r2SCAN+rVV10 predicts that rock-salt ThC(100) (Fm-3m, No. 225) has a work function φ of 2.93 eV.
DFT (PBEsol) gives Rh2Al3P (P-4m2, No. 115) an average volume per atom of 15.8 A^3/atom.
Boltzmann equation in PET-MAD, on a structure that the potential relaxed and DFT didn't gives RhAsS (P213, No. 198) (temperature: 300) an average κL at 300 K (MLIP, BTE) of 31.48 W m⁻¹ K⁻¹, a lattice thermal conductivity along the most conductive direction at 300 K from the Boltzmann transport equation with a machine-learned potential of 31.48 W m⁻¹ K⁻¹, a lowest directional lattice thermal conductivity at 300 K from the Boltzmann transport equation with a machine-learning interatomic potential of 31.48 W m⁻¹ K⁻¹, a ratio of κL along the most conductive direction to that along the least conductive at 300 K (Boltzmann transport, ML interatomic potential) of 1.00, a κL,avg (300 K, isotopically pure, BTE, MLIP) of 31.57 W m⁻¹ K⁻¹ and a phonon ⟨Γ/ω⟩ at 300 K (MLIP, BTE) of 0.3 %.
r2SCAN+rVV10 predicts that NaCrSn2Se6 (P-31m, No. 162) has a magnetic moment of 0.00 μB/atom.
r2SCAN, of the electrons alone, at long wavelengths gives LiVO3 (R3c) a refractive index n of 2.330 and a birefringence Δn of 0.289.
r2SCAN with independent particles and HSE06's gap, at long wavelengths predicts that HgNbO3 (P21/c, No. 14) has a static birefringence Δn (IPA) of 0.236 and an independent-particle refractive index in the long-wavelength limit of 2.39.
DFT (PBEsol) predicts that SrMg2Cd (Fm-3m, No. 225) has a ΔEf of -0.10 eV/atom.
r2SCAN meta-GGA predicts that Ca2Mg5Si4 (Immm, No. 71) has an average volume per atom of 21.2 A^3/atom.